P4/nmm LaOBr(001) on Fm-3m Au(100)
functional: r2SCAN+rVV10
remark: this method missed its lab check
out-of-plane optical permittivity ε∞,⊥ of the film: 4.26

yttrium fluoride (010) deposited on ruthenium aluminide (100)
functional: r2SCAN+rVV10
remark: this method missed its lab check
out-of-plane optical permittivity ε∞,⊥ of the film: 2.59

epitaxial barium oxide deposited on silicon(001), with 6 added O atoms
functional: r2SCAN+rVV10
remark: not checked against measurements
out-of-plane optical permittivity ε∞,⊥ of the film: 3.94

tetragonal zirconia(001) deposited on molybdenum(100)
functional: r2SCAN+rVV10
remark: this method missed its lab check
out-of-plane optical permittivity ε∞,⊥ of the film: 4.69

aluminum nitride (10-10) deposited on bcc tungsten(100)
functional: r2SCAN+rVV10
remark: this method missed its lab check
out-of-plane optical permittivity ε∞,⊥ of the film: 4.20

Pm-3m BaZrO3(100) on I4/mmm WSi2(101)
functional: r2SCAN+rVV10
remark: this method missed its lab check
out-of-plane optical permittivity ε∞,⊥ of the film: 4.52

ferroelectric orthorhombic hafnium oxide (110) deposited on FeCo(110)
functional: r2SCAN+rVV10
remark: this method missed its lab check
out-of-plane optical permittivity ε∞,⊥ of the film: 4.78

hafnium silicate (101) deposited on molybdenum(110)
functional: r2SCAN+rVV10
remark: this method missed its lab check
out-of-plane optical permittivity ε∞,⊥ of the film: 3.77